Simulation summary

formula & symmetry & case & method & calculated energy gap between occupied and unoccupied states [eV] \\
\hline
In3Ga3P2As4 & P3m1 & - & N12 & 0.111 \\
β-PbO2 & P42/mnm & Mg substituting for Pb, 25% Mg & optB88-vdW & 0.000 \\
AgCuHgGeSe4 & I-4 & neutral Ag-on-Ge antisite, 32-atom cell & PBEsol & 0.000 \\
HgZn5S3Te3 & P3m1 & Al substituting for Zn (site 1 of 5), 1 in 15 & HSE06 & 0.000 \\